DFT results

triclinic Gd$_{4}$O$_{12}$Ti$_{3}$ in P$\bar{1}$ | HSE06 | calculated least direct gap: 4.45 eV
triclinic GaKSi$_{7}$Te$_{12}$ in P1, temperature: 300, mass of: K, mass: 133.0 | Boltzmann equation in r²SCAN, with K's mass set to 133 | mean lattice thermal conductivity at 300 K by the Boltzmann equation in r2SCAN, with one element's mass changed: 0.25 W/(m K) | lattice thermal conductivity in its best direction at 300 K by the Boltzmann equation in r2SCAN, with one element's mass changed: 0.29 W/(m K) | lattice thermal conductivity in its worst direction at 300 K by the Boltzmann equation in r2SCAN, with one element's mass changed: 0.23 W/(m K) | ratio of the best direction's lattice thermal conductivity to the worst's at 300 K by the Boltzmann equation in r2SCAN, with one element's mass changed: 1.25 | mean lattice thermal conductivity with one isotope of each element at 300 K by the Boltzmann equation in r2SCAN, with one element's mass changed: 0.26 W/(m K) | mean width of the phonons, as a share of their frequency, at 300 K by the Boltzmann equation in r2SCAN, with one element's mass changed: 4.00 %
triclinic CuLi$_{2}$Ni$_{7}$O$_{11}$Ti in P1 | r2SCAN | volume: 9 Å³/atom
tetragonal P$_{4}$PdSi$_{3}$ in I$\bar{4}$2m, wavelength: 630, thickness: 600, diameter: 10, bias: 0.5, gap: HSE06, bands: semilocal | AMSET (on r²SCAN's bands) | mobility of electrons in the photodiode: 225.6 cm²/(V s) | mobility of holes in the photodiode: 128.1 cm²/(V s)
triclinic AlO$_{4}$V in P$\bar{1}$ | r²SCAN+U | net moment: 0.0 μB/atom
orthorhombic AlAsBeTe in Pmm2 | r2SCAN | net moment: 0.0 μB/atom
tetragonal Tc$_{4}$TiV in P4/mmm | PBEsol | net moment: 0.0 μB/atom
La2Rh2O7 in Fd-3m, (331) surface | r2SCAN | surface energy: 1.2 J/m2
trigonal GaO$_{4}$V in P3$_{1}$21 | r2SCAN | static permittivity: 7
NbReS4 in Pmma | HSE06+D3 | energy of formation: -1.0 eV/atom
Cu4TiTeSe3 in R3m | r²SCANh | energy of formation: -0.6 eV/atom
MgFeH3 in Pm-3m, (310) surface | r2SCAN | surface energy: 1.1 J/m2
cubic Be$_{3}$GaNi$_{4}$ in Im$\bar{3}$m | PBEsol | net moment: 0.0 μB/atom
B2AsP in Pmn21 | PBEsol, with the gap widened to HSE06's | electronic permittivity with the gap widened to HSE06's: 8.6 | static permittivity with the gap widened to HSE06's: 8.8
monoclinic CsHgInSe$_{3}$ in C2/c | r2SCAN | net moment: 0.0 μB/atom
monoclinic BaOs$_{3}$ReSi$_{4}$ in P2$_{1}$/m | r2SCAN | density: 11.27 g/cm³ | energy above competing phases: 209 meV/atom | cohesive energy: 6.10 eV/atom | states at Fermi level: 0.42 per eV per atom
tetragonal Al$_{5}$Ba$_{4}$GaMoO$_{16}$ in I$\bar{4}$m2, (112) surface plane | PBEsol | ionization energy: 4.7 eV
monoclinic K$_{2}$P$_{7}$Tl in Cc | r²SCAN+rVV10 | bulk modulus: 15 GPa
IrBe2Al in Fm-3m | r2SCAN | net moment: 0.0 μB/atom
InGaTeO6 in P321 | HSE06 | net moment: 0.0 μB/atom
triclinic Mn$_{4}$S$_{7}$Sb$_{2}$ in P$\bar{1}$ | r²SCAN+rVV10 | shear modulus: 29 GPa | Young's modulus: 76 GPa
hexagonal RuSiZr in P$\bar{6}$2m | r2SCAN | net moment: 0.0 μB/atom
Al4V2O11 in R32 | r²SCAN+D4 | energy of formation: -2.9 eV/atom
hexagonal AlAs$_{2}$GaSi$_{2}$ in P6$_{3}$mc | r²SCAN+rVV10 | energy of formation: -0.3 eV/atom